Calculated properties

Task: estimate the transition-state theory on HSE06-D3(BJ)//r²SCAN+rVV10 result for the reaction O-H* + HfCl4 → O-HfCl3* + HCl at a full inhibitor layer of butanethiol (bound by BuSH + OH* → C4H9S* + H2O; 5.8 per nm²), less one molecule per cell, on hydroxylated hexagonal La2O3(0001), with 10.0 OH per nm² (1.20 nm² cell, gas at 10 Pa) (remark: not checked against measurements; from a constrained structure, not a true saddle; the separated products may be too high; the slab has a lower form; the surface has many forms, and lower ones may exist; the true top may be higher; with estimated vibrations).
Answer: common logarithm of the net per-site reaction rate in s⁻¹ at 150 °C, competition from other reactions ignored 3.3, common logarithm of the net per-site reaction rate in s⁻¹ at 250 °C, competition from other reactions ignored 2.6 and common logarithm of the net per-site reaction rate in s⁻¹ at 350 °C, competition from other reactions ignored 2.2

Q: What does optB88-vdW//r²SCAN+rVV10 give for the reaction Ru(tmm)(CO)3 → Ru(tmm)(CO)2* + CO (Ru(tmm)(CO)3 = tricarbonyl(trimethylenemethane)ruthenium) on hydroxylated m-HfO2(-111) (2.3 terminal OH/nm², 2.3 bridging OH/nm²) (1.31 nm² cell) (remark: r2SCAN+rVV10 missed its lab check on barriers)?
A: The activation barrier from the adsorbed state is 1.40 eV and the apparent barrier (transition state vs. separated reactants) is 0.50 eV.

Task: estimate the transition-state theory on optB88-vdW//r²SCAN+rVV10 result for the reaction Mo(PhEt)2 → MoC8H10* + C8H10* (Mo(PhEt)2 = bis(ethylbenzene)molybdenum) on clean copper (111) surface (1.48 nm² cell, gas at 10 Pa) (remark: r2SCAN+rVV10 missed its lab check on sticking probabilities; a by-product's leaving isn't counted; a structure isn't fully relaxed; crowded by its periodic images; the adsorbed molecule is an ion; the path was followed in a higher electronic state; the product can fall back, so it assumes a further step that takes 1 s; the saddle may be that of another motion; with estimated vibrations).
Answer: common logarithm of the net per-site reaction rate in s⁻¹ at 150 °C, competition from other reactions ignored -5.3, common logarithm of the net per-site reaction rate in s⁻¹ at 250 °C, competition from other reactions ignored -1.9, common logarithm of the net per-site reaction rate in s⁻¹ at 350 °C, competition from other reactions ignored -1.5 and common logarithm of the net per-site reaction rate in s⁻¹ at 450 °C, competition from other reactions ignored -2.8

Task: estimate the ωB97M-V//r²SCAN+rVV10 result for the reaction Ru(PhEt)(Et-chd) → RuC16H22(H)* (in which its Ru-C bond parts, with what it took from the surface in brackets; Ru(PhEt)(Et-chd) = (1-ethyl-1,4-cyclohexadiene)(ethylbenzene)ruthenium) on α-cristobalite SiO2(101) surface with 4.9 Si-H groups per nm² (1.63 nm² cell) (remark: r2SCAN+rVV10 missed its lab check on barriers; a lower path may exist).
Answer: activation barrier from the adsorbed state 1.88 eV and apparent barrier (transition state vs. separated reactants) 1.12 eV

Q: What does ωB97M-V//r²SCAN+rVV10 give for the reaction SiH3Cl → SiH3* + Cl* (with one of the surface's OH pulled off it and onto the Si in the product's settled form, so that the unit has no bond to the surface) on amorphous Al2O3 with 7.2 OH per nm² (1.11 nm² cell) (remark: r2SCAN+rVV10 missed its lab check on barriers; a lower path may exist; one patch of a glass that a learned potential made; the slab has a lower form)?
A: The apparent barrier (transition state vs. separated reactants) is 0.20 eV.

Task: estimate the optB88-vdW//r²SCAN+rVV10 result for the reaction HfCl4 → HfCl3* + Cl* at a full inhibitor layer of acetone (bound by acetone → C3H5O* + ½ H2; 4.4 per nm²) on clean ruthenium (0001) surface (1.57 nm² cell) (remark: not checked against measurements; the inhibitors move aside, over an unknown barrier).
Answer: ΔE_rxn (separated reactants → adsorbed products) -1.25 eV

Task: estimate the transition-state theory on HSE06-D3(BJ)//r²SCAN+rVV10 result for MoO2Cl2 adsorbed on a full inhibitor layer of trimethoxy(propyl)silane (bound by Si(nPr)(OMe)3 + H* → SiC5H13O2* + CH4O; 2.0 per nm²), less one molecule per cell, on amorphous WO3 with 4.1 OH per nm² (a model of tungsten's native oxide) (1.46 nm² cell, gas at 10 Pa) (remark: not checked against measurements; one patch of a glass that a learned potential made; with estimated vibrations).
Answer: common logarithm of the fraction of sites occupied by the intact molecule at equilibrium at 400 °C, disregarding reactions -7.4

Q: What does transition-state theory on rev-vdW-DF2//r²SCAN+rVV10 give for the reaction N-H* + APTES → N-Si(OEt)2(C3H8N)* + EtOH (APTES = (3-aminopropyl)triethoxysilane) on a-Si3N4 surface bearing 4.3 NH2 groups and 4.3 NH groups per nm² (1.16 nm² cell, gas at 10 Pa) (remark: this method missed its lab check on sticking probabilities; a higher saddle may lie on the way; an unconfirmed saddle; an upper limit; crowded by its periodic images; from a constrained structure, not a true saddle; its edge-sharing tetrahedra may be unusually reactive; one patch of a glass that a learned potential made; the slab has a lower form; with estimated vibrations)?
A: The log10 of the surface reaction rate constant relative to the adsorbed state, k in s⁻¹, T = 250 °C is -0.8.

Task: estimate the transition-state theory on rev-vdW-DF2//r²SCAN+rVV10 (no better than guessing on published processes) result for the initial uptake of tricarbonyl(1,3-cyclohexadiene)ruthenium with no inhibitor on amorphous WO3 with 4.1 OH per nm² (a model of tungsten's native oxide) versus amorphous SiO2 with 4.1 OH per nm² (precursor at 10 Pa) (remark: this method missed its lab check on sticking probabilities; first steps on ideal surfaces, not a film's selectivity; one patch of a glass that a learned potential made; the limits are for a further step that takes 1 s or no time; the slab has a lower form; this approach missed its lab check on selectivity; uptake on SiO2 may be too low; uptake on oxidised W may be too high).
Answer: lower limit of log10 of the uptake rate on oxidised W over that on SiO2 at 150 °C -7.5, lower limit of log10 of the uptake rate on oxidised W over that on SiO2 at 250 °C -8.6, lower limit of log10 of the uptake rate on oxidised W over that on SiO2 at 350 °C -7.6, upper bound on log10(r_ox-W/r_SiO2) at 150 °C 6.0, upper bound on log10(r_ox-W/r_SiO2) at 250 °C 6.6 and upper bound on log10(r_ox-W/r_SiO2) at 350 °C 5.2

Task: estimate the transition-state theory on optB88-vdW//r²SCAN+rVV10 result for bis(tert-butylimido)bis(dimethylamido)molybdenum adsorbed on Co native oxide surface model: wurtzite CoO(0001), 5.7 OH/nm², all bridging (1.40 nm² cell) (remark: not checked against measurements; this method nearly closes the oxide's gap).
Answer: activation energy for molecular desorption from the Arrhenius equation at 250 °C 1.70 eV, lg(k_des/s⁻¹), molecular desorption, T = 150 °C 2.9, lg(k_des/s⁻¹), molecular desorption, T = 250 °C 6.8, lg(k_des/s⁻¹), molecular desorption, T = 350 °C 9.4 and lg(k_des/s⁻¹), molecular desorption, T = 450 °C 11.3

Task: estimate the transition-state theory on r²SCAN+rVV10 result for the reaction RuO4 → RuO2* + O* + O* on bare TiC(100) (1.21 nm² cell, gas at 10 Pa) (remark: this method missed its lab check on sticking probabilities; a structure isn't fully relaxed; the path was followed in a higher electronic state).
Answer: log₁₀ of the Arrhenius prefactor for the surface reaction starting from the adsorbed state, in s⁻¹, at 250 °C 13.4 and log10 of the surface reaction rate constant relative to the adsorbed state, k in s⁻¹, T = 250 °C 3.1

Q: What does transition-state theory on optB88-vdW//r²SCAN+rVV10 give for the reaction MoO2Cl2 → MoO2Cl* + Cl* at a full inhibitor layer of (dimethylamino)trimethylsilane (bound by SiMe3(NMe2) → SiC4H12N* + CH3*; 1.1 per nm²) on bare WC(0001) with an outermost W layer (0.88 nm² cell, gas at 10 Pa) (remark: not checked against measurements; an upper limit; with estimated vibrations)?
A: The log10 of the probability of reaction per gas-surface collision at 400 °C is 0.0.

Q: What does optB88-vdW//r²SCAN+rVV10 give for Mo(CO)6 adsorbed on a full inhibitor layer of bis(dimethylamino)dimethylsilane (bound by SiMe2(NMe2)2 → SiC4H12N* + C2H6N*; 1.1 per nm²) on bare TiN(100) (1.78 nm² cell) (remark: not checked against measurements)?
A: The molecular ΔE_ads (negative for binding) is -0.76 eV.

Task: estimate the transition-state theory on rev-vdW-DF2//r²SCAN+rVV10 result for the reaction Ru(EtCp)2 → C14H17Ru* + H* (by C-H scission; Ru(EtCp)2 = bis(ethylcyclopentadienyl)ruthenium) at a full inhibitor layer of aniline (bound by aniline → C6H6N* + ½ H2; 2.7 per nm²) on clean tungsten (110) surface (1.48 nm² cell, gas at 10 Pa) (remark: not checked against measurements; the inhibitors move aside, over an unknown barrier; with estimated vibrations).
Answer: activation energy for reaction out of the adsorbed state from the Arrhenius equation at 250 °C 1.25 eV, log10 of the surface reaction rate constant relative to the adsorbed state, k in s⁻¹, T = 250 °C 0.5, log10 of the reverse rate constant in s⁻¹ at 250 °C 4.0 and log10 of the probability of reaction per gas-surface collision at 250 °C -10.4

Task: estimate the r²SCAN+rVV10 result for the reaction Si(nPr)(OMe)3 → Si(nPr)(OMe)2* + OMe* (with one of the surface's OH pulled off it and onto the Si in the product's settled form, so that the unit has no bond to the surface; Si(nPr)(OMe)3 = trimethoxy(propyl)silane) on native copper oxide modeled as Cu2O(100) with 5.6 bridging OH nm⁻² (1.43 nm² cell) (remark: not checked against measurements; a product has no bond to the surface, and might desorb).
Answer: ΔE_r for forming the adsorbed products from the non-interacting reactants, with the surface annealed -1.23 eV

Q: What does transition-state theory on HSE06-D3(BJ)//r²SCAN+rVV10 give for the reaction N-H* + Ru(dmbd)(CO)3 → N-Ru(CO)3(dmbd·H)* (Ru(dmbd)(CO)3 = tricarbonyl(2,3-dimethylbutadiene)ruthenium) on NH2- and H-passivated Si(100)-(2×1) with one of each on every dimer and the NH2 groups lined up on a single side of the row (1.18 nm² cell, gas at 10 Pa) (remark: r2SCAN+rVV10 missed its lab check on sticking probabilities; a lower path may exist; the product can fall back, so it assumes a further step that takes 1 s; with estimated vibrations)?
A: The common logarithm of the net per-site reaction rate in s⁻¹ at 150 °C, competition from other reactions ignored is -21.0, the common logarithm of the net per-site reaction rate in s⁻¹ at 250 °C, competition from other reactions ignored is -19.8, the common logarithm of the net per-site reaction rate in s⁻¹ at 350 °C, competition from other reactions ignored is -19.0 and the common logarithm of the net per-site reaction rate in s⁻¹ at 450 °C, competition from other reactions ignored is -18.4.

Q: What does r²SCAN+rVV10 give for bis(cyclopentadienyl)ruthenium adsorbed on clean iridium (111) surface (1.02 nm² cell) (remark: crowded by its periodic images; the adsorbed molecule has a nearly broken bond)?
A: The shortest Ru–Ir distance between the molecule and the surface (Ru in the molecule, Ir in the surface) is 2.49 Å, the shortest C–Ir distance between the molecule and the surface (C in the molecule, Ir in the surface) is 2.10 Å, the largest Ru-C bond stretch on adsorption is 109 % and the net Bader charge on the adsorbed molecule is 0.16 e.

Q: What does optB88-vdW//r²SCAN+rVV10 give for the reaction Mo(NtBu)2(NMe2)* + H2 → MoH(NtBu)(NHtBu)(NMe2)* on amorphous Ta2O5 with 4.7 OH per nm², carrying the product of O-H* + Mo(NtBu)2(NMe2)2 → O-Mo(NtBu)2(NMe2)* + HNMe2 (1.27 nm² cell) (remark: not checked against measurements; one patch of a glass that a learned potential made; the reference surface relaxed to a lower form; the slab has a lower form)?
A: The activation barrier from the adsorbed state is 1.51 eV, the apparent barrier (transition state vs. separated reactants) is 1.43 eV and the ΔE_rxn (separated reactants → adsorbed products) is -0.07 eV.

Task: estimate the r²SCAN+rVV10 result for the reaction Ru(EtCp)* + H2 → RuH* + EtCpH on amorphous MoO3 with 4.1 OH per nm² (a model of molybdenum's native oxide), carrying the product of O-H* + Ru(EtCp)(dmpd) → O-Ru(EtCp)* + Hdmpd (1.46 nm² cell) (remark: not checked against measurements; from a constrained structure, not a true saddle; one patch of a glass that a learned potential made; the precursor's own reaction is doubtful).
Answer: activation barrier from the adsorbed state 1.03 eV and apparent barrier (transition state vs. separated reactants) 0.95 eV

Task: estimate the optB88-vdW//r²SCAN+rVV10 result for the reaction Mo(C6H6)2 → C12H11Mo* + H* (by C-H scission, on the surface's metal atoms) on bare cubic TaN(100), distorted (1.54 nm² cell) (remark: r2SCAN+rVV10 missed its lab check on barriers; a lower, reacted state exists; a structure isn't fully relaxed; its electronic state is in doubt; the ideal slab's distortion is peculiar to this cell; the saddle may be that of another motion).
Answer: activation barrier from the adsorbed state 1.50 eV

Task: estimate the transition-state theory on rev-vdW-DF2//r²SCAN+rVV10 result for the reaction Hf(NMe2)4 → Hf(NMe2)3* + NMe2* (Hf(NMe2)4 = tetrakis(dimethylamido)hafnium) at a full inhibitor layer of aniline (bound by aniline → C6H6N* + H*; 2.7 per nm²) on clean NiSi(010) facet (space group No. 62 in the Pnma setting, shortest lattice vector b) (1.13 nm² cell, gas at 10 Pa) (remark: not checked against measurements; from a constrained structure, not a true saddle; the slab has a lower form; with estimated vibrations).
Answer: log10 of the surface reaction rate constant relative to the adsorbed state, k in s⁻¹, T = 250 °C -18.2

Task: estimate the optB88-vdW//r²SCAN+rVV10 result for the reaction CoCp(CO)2 → Co(CO)2* + C5H5* (CoCp(CO)2 = dicarbonyl(cyclopentadienyl)cobalt) at a full inhibitor layer of acetylacetone (enol) (bound by Hacac → C5H7O2* + ½ H2; 2.7 per nm²) on clean cobalt (0001) surface (1.47 nm² cell) (remark: not checked against measurements; a higher saddle may lie on the way; an unconfirmed saddle; the inhibitors move aside, over an unknown barrier).
Answer: apparent barrier (transition state vs. separated reactants) 1.84 eV, activation barrier from the adsorbed state 2.50 eV and shift of the transition-state energy by the inhibitor, inhibited less uninhibited surface, each at its best site 3.91 eV

Task: estimate the transition-state theory on r²SCAN+rVV10 result for MoO2Cl2 adsorbed on Mo(110) with a (2×1) array of threefold-coordinated O adatoms at a coverage of 0.5 ML (1.12 nm² cell, gas at 10 Pa) (remark: not checked against measurements; a bond of the adsorbed molecule is much longer than in the gas).
Answer: common logarithm of the fraction of sites occupied by the intact molecule at equilibrium at 250 °C, disregarding reactions 0.0

Q: What does transition-state theory on rev-vdW-DF2//r²SCAN+rVV10 give for the reaction MoO2Cl2 → MoO2Cl* + Cl* at a full inhibitor layer of aniline (bound by aniline → C6H6N* + ½ H2; 3.0 per nm²) on clean rhodium (111) surface (0.99 nm² cell, gas at 10 Pa) (remark: not checked against measurements; its electronic state is in doubt; r2SCAN+rVV10's magnetism here may be an artefact; the product can fall back, so it assumes a further step that takes 1 s; with estimated vibrations)?
A: The common logarithm of the net per-site reaction rate in s⁻¹ at 250 °C, competition from other reactions ignored is -6.0, the common logarithm of the net per-site reaction rate in s⁻¹ at 400 °C, competition from other reactions ignored is -7.6 and the common logarithm of the net per-site reaction rate in s⁻¹ at 550 °C, competition from other reactions ignored is -8.6.

Task: estimate the r²SCAN+rVV10 result for MoO2Cl2 adsorbed on a full inhibitor layer of aniline (bound by aniline + OH* → C6H6N* + H2O; 4.9 per nm²), less one molecule per cell, on hydroxylated wz-ZnO(0001) slab with a bridging OH surface density of 5.6 nm⁻² (1.44 nm² cell) (remark: the polar slab has an unscreened field).
Answer: minimum Cl(molecule)–H(inhibitor) distance 2.32 Å, shortest Cl–Zn distance between the molecule and the surface (Cl in the molecule, Zn in the surface) 2.48 Å, shortest Mo–O distance between the molecule and the surface (Mo in the molecule, O in the surface) 2.07 Å, vertical position of the precursor's Mo atom relative to the topmost non-hydrogen atom of the unperturbed layer, positive above -1.6 Å and net Bader charge on the adsorbed molecule -0.20 e

Task: estimate the rev-vdW-DF2//r²SCAN+rVV10 result for the reaction Ge-H* + Hf(NMe2)4 → Ge-Hf(NMe2)3* + HNMe2 (Hf(NMe2)4 = tetrakis(dimethylamido)hafnium) on Si0.5Ge0.5(100), with OH on each dimer's Si and H on its Ge, on alternate sides of the row (1.22 nm² cell) (remark: not checked against measurements; one random arrangement of the alloy).
Answer: ΔE_rxn (separated reactants → adsorbed products) -1.24 eV, reaction energy from the separated reactants to the separated products -0.38 eV, energy of the separated products relative to the separated reactants, with surface annealing -0.52 eV and product desorption energy 0.86 eV

Task: estimate the optB88-vdW//r²SCAN+rVV10 result for the reaction Si-H* + HfCp(NMe2)3 → Si-NMe2* + HfH(C5H5)(NMe2)2 (HfCp(NMe2)3 = (cyclopentadienyl)tris(dimethylamido)hafnium) on 4H-SiC(0001), with one H on each top Si atom (0.98 nm² cell) (remark: r2SCAN+rVV10 missed its lab check on barriers; on the hexagonally stacked one of this polytype's two terraces).
Answer: activation barrier from the adsorbed state 2.98 eV and apparent barrier (transition state vs. separated reactants) 2.15 eV